DFT results

formula & space group & system & functional & remark & electron effective mass [electron masses] \\
\hline
NaBSe2 & I-42d & - & HSE06 & - & 0.59 \\
W2MoSe6 & P-6m2 & +0.75% (0001) biaxial strain & r2SCAN+D3(BJ) & - & 0.73 \\
delafossite AgAlO2 & R-3m & uniaxial [11-20] strain of +1.5% & HLE16 & - & 0.48 \\
RuAsSe & P2_1 & - & HSE06 & doubtful & 2.11 \\
C16H10ZnN4O2 & P-1 & - & rVV10 & doubtful & 5.03 \\
ordered Sn0.5Ge0.5O2 & Cmmm & -2.4% (100) biaxial strain & r2SCAN & - & 0.24 \\
ordered Mg0.5Hg0.25Zn0.25Te & Cm & - & MGGAC & - & 0.22 \\
W3S2Se4 & P3m1 & uniaxial [11-20] strain of +0.5% & rev-vdW-DF2 & - & 0.43 \\
TiSiC2 & P6_3mc & uniaxial [11-20] strain of +0.75% & mBJ & - & 0.83 \\
C10H5ClO3 & P-1 & at 2 gigapascals & optB88-vdW & - & 3.80 \\
AuInGeSe4 & I-4 & keeping the AgInGeSe4 lattice & PBEsol & - & 0.05 \\
InAl5Sb6 & Pm & - & LDA & doubtful: the result may have an error that comes from the set-up or the analysis & 0.15 \\